Simulation summary

PBEsol gives a (110) film of CdSe (about 9 Å thick, with S for the outermost Se) an ionization energy of 5.85 eV. PBE0@PBE predicts that the (11-20) surface of MgCdS2 [P3m1] (4.1 Å film) has an ionization energy of 7.55 eV.